Calculated properties

According to r2SCAN meta-GGA, RaAl₂O(BO₃)₂ (space group R32) has a m_h* (ab plane) of 1.6 m₀.

At the r2SCAN meta-GGA level, Ag2PtF6 (space group P42/mnm) shows an in-plane (ab) electron effective mass of 0.96 m₀.

At the r2SCAN+rVV10 level, Li₂PdCl₅ (space group Cmcm) shows a bare conduction-electron plasma energy E_p of 2.53 eV, a minimum Drude plasma frequency over polarization directions of 0.12 eV, a lowest plasmon energy ħω_pl of 2.55 eV, an interband absorption edge of 2.42 eV, an extent of the optically clear region above the plasmon energy of 0.00 eV and an absorptance averaged over the solar spectrum in the opaque limit of 65 %.

At the r2SCAN+U level, FeBO₃ (space group P6₃/mmc) shows a site-averaged Fe spin moment (incl. induced contributions) of 5 μB.

At the r2SCAN meta-GGA level, YZrGa (space group I4/mmm) shows a bare conduction-electron plasma energy E_p of 3.10 eV, a minimum Drude plasma frequency over polarization directions of 2.39 eV, a lowest plasmon energy ħω_pl of 14.15 eV, a Q_LSP (−ε′/ε″) at 633 nm of 0.47, an absorptance averaged over the solar spectrum in the opaque limit of 43 % and a visible light transmittance of a 10 nm film of 42 %.

According to r2SCAN meta-GGA, Mn₂Pd₅Pt (space group Pbam) has a size of the spin moment per manganese atom with spin-orbit interaction included of 4.14 μB, a size of the spin moment per palladium atom with spin-orbit interaction included of 0.19 μB, a size of the spin moment per platinum atom with spin-orbit interaction included of 0.18 μB and a total spin magnetic moment with spin-orbit coupling of 9.40 μB per formula unit.

At the r2SCAN meta-GGA level, V3AlC2 (space group P63/mmc) shows an incompressibility of 211 GPa.

According to r2SCAN+rVV10, SrCaI2Br2 (space group C2/m) has an atomic volume of 39 Å³ per atom.

At the r2SCAN meta-GGA level, Hf₃B₃C (space group Cmcm) shows an absorption cross section per unit volume of a small sphere in water from 400 to 700 nm of 12 μm²/μm³ and an absorption cross section per unit volume of a small sphere in water from 700 to 1350 nm of 5.0 μm²/μm³.

According to r2SCAN meta-GGA, YCoZn₂ (space group Cmcm) has a ΔE_f of -0.2 eV per atom.

According to r2SCAN meta-GGA, KNaCeF₆ (space group P3̄) has a m_h* (ab plane) of 13 m₀ and a m_h* along c of 16 m₀.

At the r2SCAN meta-GGA level, CaLaGa3S7 (space group P21) shows a Bader volume averaged over Ca sites of 14.9 Å³, a Bader volume averaged over La sites of 21.9 Å³, a Bader volume averaged over Ga sites of 12.5 Å³ and a Bader volume averaged over S sites of 30.4 Å³.

At the r2SCAN meta-GGA level, Y₂Ag₂In (space group P4/mbm) shows a Bader volume averaged over Y sites of 16.9 Å³, a Bader volume averaged over Ag sites of 27.1 Å³ and a Bader volume averaged over In sites of 31.1 Å³.

According to r2SCAN meta-GGA, TiSe (space group P6̄m2) has an absorptance averaged over the solar spectrum in the opaque limit of 51 %, a visible light transmittance of a 10 nm film of 25 %, a hyperbolic spectral bandwidth Δ(ħω) of 0.00 eV and an interband ε_2 averaged over 800–2500 nm of 25.

At the r2SCAN+rVV10 level, Ag₄SiTe₅ (space group I4) shows a bare conduction-electron plasma energy E_p of 3.69 eV, a minimum Drude plasma frequency over polarization directions of 3.37 eV, a lowest plasmon energy ħω_pl of 14.91 eV, an absorptance averaged over the solar spectrum in the opaque limit of 47 %, a visible light transmittance of a 10 nm film of 46 % and a hyperbolic spectral bandwidth Δ(ħω) of 0.00 eV.

At the r2SCAN meta-GGA level, AcMnPtO6 (space group P312) shows a calculated band gap including spin-orbit coupling of 0.00 eV.